{"formula": "rhombohedral PbGe3O8", "sg": "R-3", "xc": "DFT-HSE06", "calculated band gap [eV]": 2.0}